When a Zn atom (bonded to 3 O at 1.90 to 1.94 Å) in amorphous Ga-Zn oxide (Ga:Zn = 1:1) (defect-free, quenched sample 5) is calculated with r2SCAN with semicore states (remark: such values missed their lab check; a learned potential made the glass), the zinc-67 quadrupolar coupling C_Q is 51.7 MHz.

When Al on Sn's site next to Zn on Sn's site in rutile SnO2 (P42/mnm) (in its lowest form at each charge) is calculated with DD-r2SCAN (remark: the pair may not be bound; not checked against measurements), the ΔV_rel (q = -3, EF = EV) is -3.6 Å3, the trace of the relaxation volume tensor for q = -3, EF at the CBM is -29.5 Å3, the formation energy shift per percent of tensile biaxial (001) strain, q = -3, at EF = EV is 10 meV/% and the formation energy strain slope, uniaxial tension ∥ [100], q = -3, EF − E_VBM = 0 is 2 meV/%.

We ran LAK ΔSCF on r2SCAN geometries on a Ga atom (neighbours O at 1.90, 1.92, 2.06 and 2.12 Å; H at 1.60 Å; nearest metal Zn at 2.86 Å; 1.6 Å from the defect) at interstitial H (charge -1; as H on metal; nearest metals Ga at 1.6 Å, In at 2.1 Å, Zn at 2.9 Å, Zn at 3.4 Å and Zn at 3.4 Å) in amorphous In-Ga-Zn-O (In:Ga:Zn = 1:2:1) (remark: not checked against measurements; a learned potential made the glass; usually not the lowest form at this charge; includes a lasting rearrangement of the glass; without the cell's charged background, about 0.2 eV higher per unit of positive charge) and found that its Ga 2p core-level binding energy shift relative to the Ga average in the defect-free film is 0.14 eV.

We ran r2SCAN+rVV10 on a free-standing (011) film of 8 cation layers cut from monoclinic (P21/c) Hf0.5Zr0.5O2 (Hf and Zr in alternate planes, with 3 HF taken up on each face per 38 Å² cell) (remark: not checked against measurements; sensitive to the arrangement of H) and found that its absolute difference in E_vac between the top and bottom surfaces is 0.06 eV and its ionization potential change ΔI compared with the bare slab (bulk valence band top to vacuum level, both faces averaged) is 1.53 eV.

We ran ωB97M-V//ωB97X-D3(BJ) on the gas-phase formation of Rh(NH2)2Cl and HCl from Rh(NH2)Cl2 and NH3 by protonolysis (remark: this method missed its lab check on transition metals' reaction enthalpies) and found that its reaction enthalpy ΔHr (298 K) is 42.1 kJ/mol, its ΔG of reaction at 100 °C and 1 bar is 50.4 kJ/mol, its ΔG of reaction at 200 °C and 1 bar is 52.2 kJ/mol, its ΔG of reaction at 300 °C and 1 bar is 53.8 kJ/mol and its ΔG of reaction at 400 °C and 1 bar is 55.2 kJ/mol.

When an In atom (neighbours O at 2.09, 2.14, 2.14, 2.17 and 2.26 Å; nearest metal Ga at 3.07 Å; 6.3 Å from the defect) at an O vacancy holding one H (charge 0; as H on metal; the missing O was bonded to 2 In and 2 Ga; nearest metals Ga at 1.8 Å, In at 2.0 Å, In at 2.3 Å, Ga at 2.5 Å and Ga at 3.7 Å) in amorphous In-Ga-O with In:Ga = 1:2 is calculated with HSE06 on r2SCAN geometries (remark: not checked against measurements; a learned potential made the glass; it may ionize in a larger cell; this method's Ga and In couplings were 30 to 70% too small in two measured radicals; the isotropic part lacks core polarization; this form is never the stable one in HSE06), the ¹¹⁵In hyperfine tensor average (Axx + Ayy + Azz)/3 is 37.9 MHz, the ¹¹⁵In hyperfine interaction along the principal axis of weakest coupling is 37.0 MHz, the principal value of A(¹¹⁵In) with the second-largest magnitude is 37.4 MHz and the largest-magnitude principal value of the ¹¹⁵In hyperfine tensor is 39.1 MHz.

We ran r2SCAN+rVV10 on rescaled rev-vdW-DF2 geometries on S adsorbed on Ru(10-11) (S areal density 1.5 nm⁻², minimum-energy site) (remark: the same calculation in rev-vdW-DF2 missed its lab check on pure metals) and found that its binding energy of S on the surface with respect to gaseous H2S − H2 (negative when exothermic) is -3.24 eV.

We ran optB88-vdW//rev-vdW-DF2 on the reaction RhCl(CO)2* → RhCl(CO)* + CO* on Si-terminated MnP-type RhSi(011) (axes b < a < c) precovered with 20.2 Rh per nm² (in-plane cell area 1.58 nm²) (remark: the same calculation in rev-vdW-DF2 missed its lab check on clean surfaces' barriers; the surface itself rearranges; an adsorbed state may be short-lived; it may split as it lands) and found that its transition-state energy relative to the adsorbed reactant is 0.16 eV.

When an O atom (bonded to 2 In and 2 Ga; to 1 In and 2 Ga without the defect; 3.97 Å from the defect) at an O vacancy with one H 3.7 Å away (charge -1; as H on metal; the missing O was bonded to 2 In and 1 Ga; the metals nearest to the vacant site are In at 2.0 Å, In at 2.0 Å, In at 3.4 Å, In at 3.4 Å and In at 3.5 Å) in amorphous In-Ga-O with In:Ga = 3:1 is calculated with LAK on r2SCAN geometries (remark: such values missed their lab check; a learned potential made the glass; metals trap two of the electrons, and in HSE06 such forms are almost never as stable as charge +1), the nuclear quadrupole coupling constant C_Q of ¹⁷O is 2.28 MHz.

We ran LAK on r2SCAN geometries on a Zn atom (bonded to 4 O; 2.68 Å from the defect) at interstitial H (charge +1; as a hydroxyl; nearest metals Zn at 2.3 Å, Zn at 2.4 Å, Zn at 2.6 Å, Zn at 2.7 Å and Zn at 2.8 Å) in amorphous In-Zn oxide (In:Zn = 1:5) (remark: such values missed their lab check; a learned potential made the glass; includes a lasting rearrangement of the glass; the sign means little, as η is near 1) and found that its zinc-67 quadrupolar coupling C_Q is 11.7 MHz.

When the reaction Ir(acac)(CO)2* → Ir(CH3C(O)CC(CH3)O)(CO)2* + H* on Ir(111) precovered with 5.0 C2H5 per nm² (1.61 nm² cell, acac: acetylacetonate) is calculated with rev-vdW-DF2 (remark: the barrier may be too low, as DFT didn't follow the whole path; DFT didn't follow the whole path), the transition-state C–H bond length for the bond being broken is 1.70 angstrom, the TS imaginary mode frequency with a frozen slab (absolute value) is 673 cm-1, the Bader charge on the adsorbate in the transition state (net) is -0.49 e and the E_ZPE(TS) − E_ZPE(IS) is -0.19 eV.

When K in solid solution in molybdenum carbide (Mo2C) (No. 60) (rich limits from the elemental reference phases or the onset of spontaneous vacancy formation, neglecting secondary compound phases) is calculated with r²SCAN (remark: this method missed its lab check), the activation energy for Mo-vacancy-mediated diffusion at equilibrium under Mo-rich conditions, referenced to the most stable site is 4.60 eV and the equilibrium activation energy Q for diffusion via Mo vacancies in the C-rich limit, measured from its lowest-energy site is 4.35 eV.